hydroxylated m-HfO₂(1̄11) with 2.3 terminal OH, 2.3 bridging OH and 2.3 H₂O per nm², surface O atom (bonded to Hf, and to Si of the adsorbate; accepting 2 H bonds from O; 0.4 Å below the adsorbate-free surface's top heavy atom) beside reacted SiCl4 (split into Cl3Si (on Hf and O) and Cl (with no bond to the surface)), adsorbate coverage of 0.76 per nm² / PBEsol ΔSCF on r2SCAN+rVV10 geometries (remark: its lab check passed, but had no case like this; other products may be lower) / E_B(O 1s) (adsorbate-free surface E_vac = 0, calibrated to one experimental line): 535.21 eV / O 1s core-level shift with respect to the substrate line: 0.33 eV